Calculated properties

HSE06 on r²SCAN geometries predicts that a hydroxyl's O at interstitial H (charge -1; with two electrons trapped on metals) in low-density a-InGaZnO₄ (ρ = 5.24 g/cm³) (remark: such values missed their lab check; a learned potential made the glass; some sites may ionize in a larger cell; some sites aren't minima in HSE06; most sites include a lasting rearrangement of the glass; most sites are probably less stable than at charge +1) has a ¹⁷O NMR quadrupolar coupling magnitude abs(C_Q), averaged over 32 sites of 6.16 MHz, a min abs(C_Q) of ¹⁷O over 32 sites of 3.89 MHz, a largest absolute ¹⁷O quadrupole coupling constant C_Q among 32 sites of 7.48 MHz, a ¹⁷O C_Q magnitude std. dev. (1σ, 32 sites) of 0.90 MHz, a ¹⁷O C_Q magnitude (mean of the 3 sites with 1 Ga and 1 Zn neighbors) of 6.87 MHz and a ¹⁷O C_Q magnitude (mean of the 6 sites with 2 In and 1 Zn neighbors) of 6.30 MHz.